Calculated properties

When the gas-phase reaction SiMe2Cl2 + H2O → SiMe2Cl(OH) + HCl is calculated with PBE0-D3(BJ), the transition-state imaginary wavenumber (magnitude) is 164 cm-1, the r‡(O···H), breaking is 1.029 Å, the r‡(Si···Cl), breaking is 2.568 Å, the length of the incipient Cl-H bond at the first-order saddle point is 1.833 Å and the length of the incipient Si-O bond at the first-order saddle point is 1.814 Å.

When the gas-phase reaction SnMe3(NiPr2) → SnMe3(NHiPr) + propene is calculated with PBE0-D3(BJ), the transition-state imaginary wavenumber (magnitude) is 1199 cm-1, the r‡(C···H), breaking is 1.655 Å, the r‡(N···C), breaking is 1.552 Å and the length of the incipient N-H bond at the first-order saddle point is 1.164 Å.